Computed values

When a hydroxyl's O at interstitial H (charge +1) in amorphous InGaZnO4 of low density (4.75 g/cm³) is calculated with LAK with a full core hole on r2SCAN geometries (remark: such values missed their lab check; a learned potential made the glass; some sites include a lasting rearrangement of the glass), the O K-edge onset (σ = 0.25 Mb, 1 eV broadening, calibrated to expt. ZnO peak, avg. of 16 sites) is 533.13 eV, the minimum O K-edge absorption onset over 16 sites (cross-section threshold 0.25 Mb, 1 eV broadening, calibrated to the measured ZnO peak) is 532.19 eV, the onset energy E_onset of the O K absorption edge at 0.25 Mb (largest of 16 site values, 1 eV broadening, calibrated against the measured ZnO peak) is 534.00 eV, the site-to-site variation in the oxygen K-edge onset (1σ, 16 sites) is 0.46 eV, the O K-edge XAS leading-edge position at a cross section of 0.25 Mb, averaged across the 3 absorbing atoms each bonded to 2 In, with 1 eV broadening and energies calibrated to the measured ZnO peak is 532.66 eV and the mean O K-edge absorption threshold energy over the 3 sites coordinated to 2 In and 1 Zn (defined at 0.25 Mb, 1 eV broadening, energy axis calibrated on the measured ZnO peak) is 532.99 eV.